Simulation summary

1. ZrSi2 (zirconium disilicide) (Cmcm), suspended (001)-oriented film, 1.1 nm in thickness,, thickness of 6 atomic planes: RPBE on rescaled r2SCAN geometries (remark: this method missed its lab check on elements' work functions) work function 4.16 eV
2. Br-covered Al(100) at a coverage of 6.3 Br atoms/nm², starting from the clean surface, lateral cell area of 1.27 nm²: r2SCAN+rVV10 (remark: a rebuilt layer, which a real surface needn't reach; this method missed its lab check on level shifts) work function 5.59 eV, change in work function from the unmodified surface 1.17 eV
3. NbP (niobium monophosphide) (I41md), suspended (100)-oriented film, 1.84 nm in thickness,, thickness of 11 atomic planes: DFT-r2SCAN (remark: this method missed its lab check on elements' work functions; magnetic here, unlike the bulk, perhaps spuriously) work function 4.69 eV
4. Ta2Si (ditantalum silicide) (I4/mcm), suspended 0.98 nm diameter [001]-oriented nanowire, 24 atoms per unit cell, composition Ta16Si8: PBEsol on rescaled r2SCAN geometries (remark: this method missed its lab check on elements' work functions; partly reconstructed from the ideal cut) work function 3.94 eV
5. N-covered Nb(110) at a coverage of 9.8 N atoms/nm², starting from the clean surface, lateral cell area of 0.92 nm²: rev-vdW-DF2//r2SCAN+rVV10 (remark: a rebuilt layer, which a real surface needn't reach; r2SCAN+rVV10 missed its lab check on level shifts) work function 4.05 eV, change in work function from the unmodified surface -0.67 eV
6. MoP (molybdenum monophosphide) (P-6m2), suspended (11-20)-oriented film, 1.13 nm in thickness,, 7 atomic layers thick, top surface covered by an ordered oxygen overlayer at 5.6 atoms nm⁻²: RPBE on rescaled r2SCAN geometries (remark: this method missed its lab check on elements' work functions) work function (mean of the top and bottom faces) 5.25 eV
7. TiN (Fm-3m), free-standing 1.06 nm thick (100) film, 5 atomic layers, with 5.6 N atoms/nm² adsorbed in an ordered layer on the top face: PBEsol on rescaled r2SCAN geometries (remark: this method missed its lab check on elements' work functions) work function (mean of the top and bottom faces) 3.78 eV
8. one Pb atom on free-standing monolayer 1T-TiS2 with one S vacancy in the upper face, where it lands from above, in a periodic sheet of 47 atoms: r2SCAN+rVV10 work function (on the atom's side) 5.30 eV
9. initially bare Pd(111), after adsorbing 11.4 Br per nm², 0.79 nm² cell: rev-vdW-DF2//r2SCAN+rVV10 (remark: a rebuilt layer, which a real surface needn't reach; its electronic state is in doubt; r2SCAN+rVV10 missed its lab check on level shifts; r2SCAN+rVV10's magnetism here may be an artefact) work function 5.66 eV, change in work function from the unmodified surface 0.16 eV
10. Re (rhenium) (P63/mmc), suspended 0.97 nm diameter [2-1-10]-oriented nanowire, periodic cell containing 14 atoms: RPBE on rescaled r2SCAN geometries (remark: this method missed its lab check on elements' work functions) work function 4.50 eV
11. initially bare NbN(100), after replacing 5.2 N per nm² by 3 F each, 0.78 nm² cell: rev-vdW-DF2//r2SCAN+rVV10 (remark: a rebuilt layer, which a real surface needn't reach; the slab may be too thin) work function 6.05 eV, change in work function from the unmodified surface 2.50 eV
12. Al2Sc (Fd-3m), suspended (110)-oriented film, 0.36 nm in thickness,, 3-layer slab, Al-terminated on both sides: DFT-r2SCAN (remark: this method missed its lab check on elements' work functions; magnetic here, unlike the bulk, perhaps spuriously) work function 4.43 eV
13. O-covered Ag(100) at a coverage of 0.8 O atoms/nm², starting from the clean surface, lateral cell area of 1.33 nm²: RPBE//r2SCAN+rVV10 (remark: r2SCAN+rVV10 missed its lab check on level shifts) work function 4.20 eV, change in work function from the unmodified surface 0.15 eV
14. Cl-covered Ir(100) at a coverage of 0.9 Cl atoms/nm², starting from the clean surface, lateral cell area of 1.18 nm²: r2SCAN+rVV10 (remark: this method missed its lab check on level shifts) work function 5.66 eV, change in work function from the unmodified surface -0.08 eV